Simulation summary

With r2SCAN with HSE06 band edges, we obtain for P on In's site in InAlP2 (I-42d) (in the growth that favours it most) a ΔH_f (E_F = E_VBM + E_g/2) of 1.93 eV.
With DFT-HSE06, we obtain for interstitial H (H(i)) in cuprite (Cu2O) a (1+/0) thermodynamic transition level above the valence band edge of 0.40 eV, a (1+/0) thermodynamic transition level below the conduction band edge of 1.63 eV, a (0/1-) thermodynamic transition level above the valence band edge of 1.62 eV and a (0/1-) thermodynamic transition level below the conduction band edge of 0.41 eV.
Calculations on Ga-site Mg (Mg(Ga)) in rhombohedral GaSc3O6 (R-3) (at (0, 0, 0.5) on the 3b Wyckoff position) with r2SCAN with HSE06 band edges (remark: further charges may be stable) yield a number of unpaired spins in charge state 0 of 1 and a number of unpaired spins in charge state -1 of 0.00.
Calculations on the B-O pair (B(Si)–O(i)) in β-Si3N4 with DFT-r2SCAN (remark: B_Si–O_i can rearrange into a lower defect) yield a binding energy E_b (positive means attraction) for B(Si)′ + O(i)^× -> (B(Si)–O(i))′ of 0.66 eV.
With DFT-r2SCAN, we obtain for the (100) face of orthorhombic Sn4RhNiCa2 (Amm2) (half a plane of Sn termination above CaNi and, on the other side, half a plane of Sn termination above Sn and CaRh) a surface energy averaged over both terminations of 0.93 J/m² and an isotropic part of the mean tensile surface stress of 1.1 N/m.
With DFT-r2SCAN, we obtain for a random solid solution of LaSc0.5Pd0.5O3 (Pnma) an average nearest-neighbor distance d(Sc–O) of 2.10 Å and an average nearest-neighbor distance d(Pd–O) of 2.10 Å.
With r2SCAN+rVV10 with HSE06 band edges, we obtain for As-site Mo (Mo(As)) in tetragonal Li2KAsSe4 (I-42m) (remark: further charges may be stable) a zero-phonon line (ZPL) for hole capture at q = 0 of 1.03 eV, a lattice relaxation energy for hole capture by the 0 charge state of 0.27 eV, an avg. phonon energy (h⁺ capture at q = 0) of 34 meV, a lower bound on the HR factor for hole capture at charge 0 of 7.8, a ΔE_b (classical, nonradiative hole capture, q = 0) of 0.54 eV and a peak emission energy E_em for hole capture at charge 0 (if radiative) of 0.76 eV.
With r2SCAN+rVV10 with HSE06 band edges, we obtain for N on Te's site in CaYCuTeSe2 (Cmcm) a (0/1-) thermodynamic transition level above the valence band edge of 0.25 eV and a (0/1-) thermodynamic transition level below the conduction band edge of 1.21 eV.
Calculations on interstitial H in HoCuS2 (Pnma) with DD-RSH-CAM (remark: 4f levels left out) yield a (1+/1-) thermodynamic transition level above the valence band edge of 1.94 eV and a (1+/1-) thermodynamic transition level below the conduction band edge of 1.09 eV.
With r2SCAN with HSE06 band edges, we obtain for Y on Ta's site in B-Ta2O5 (C2/c) (remark: further charges may be stable) a ZPL of the conduction-band-to-defect transition (initial charge state -1) of 3.51 eV, a relaxation energy for electron capture in charge state -1 of 1.38 eV, a mean phonon energy of the q → q − 1 electron-capture transition with q = -1 of 54 meV, a S (Huang–Rhys, lower bound) for e⁻ capture at q = -1 of 25.7, a classical NMP barrier (e⁻ capture, initial charge state -1) of 0.82 eV and an E_em (radiative e⁻ capture, initial charge -1) of 2.13 eV.
With PBE0, we obtain for the Hf-vacancy pair (Hf(Al)–V(N)) in 2H-AlN a (3+/2+) thermodynamic transition level above the valence band edge of 0.83 eV, a (2+/1+) thermodynamic transition level above the valence band edge of 3.20 eV, a (1+/0) thermodynamic transition level above the valence band edge of 3.72 eV, a (0/1-) thermodynamic transition level above the valence band edge of 4.67 eV and a (1-/2-) thermodynamic transition level above the valence band edge of 5.23 eV.
With r2SCAN+rVV10, we obtain for the (100) face of monoclinic Bi3AsSe3 (P21/m) (Se termination above Bi, from the bulk band edges) an EA of 4.58 eV.
Calculations on a native O interstitial (O(i)) in orthorhombic Au2O3 (Fdd2) with r2SCAN with HSE06 band edges yield a PL FWHM (300 K, electron capture, initial charge +1) of 0.48 eV.
Calculations on the (110) face of orthorhombic In3RhBa (Cmmm) (In termination above In and Ba) with DFT-r2SCAN yield a work function Φ of 4.21 eV.
Calculations on interstitial H in CsTmZnSe3 (Cmcm) (in the growth that favours it most) with r2SCAN+rVV10 with HSE06 band edges yield a ΔH_f (E_F = E_VBM + E_g/2) of 2.13 eV.
With DFT-HSE06, we obtain for the (110) face of triclinic CaGe2O5 (2 O termination above O, from the bulk band edges) an EA of 3.40 eV.